Simulation summary

Ni3FeB5 (Cmcm)
functional: r2SCAN
mass per unit volume: 6.74 g cm⁻³
energy relative to the most stable decomposition products: 72 meV atom⁻¹
crystal binding energy relative to isolated atoms: 5.66 eV per atom
DOS(EF): 0.29 per eV per atom

PaCuO3 (C2/m)
functional: r2SCAN
mass per unit volume: 6.57 g cm⁻³
crystal binding energy relative to isolated atoms: 6.45 eV per atom

Al2O(CN2)2 (P63/mmc)
functional: r2SCAN
mass per unit volume: 2.75 g cm⁻³
energy relative to the most stable decomposition products: 137 meV atom⁻¹
crystal binding energy relative to isolated atoms: 5.90 eV per atom

RbPbF3 (Pnma)
functional: r2SCAN
mass per unit volume: 6.06 g cm⁻³
energy relative to the most stable decomposition products: 20 meV atom⁻¹
crystal binding energy relative to isolated atoms: 3.92 eV per atom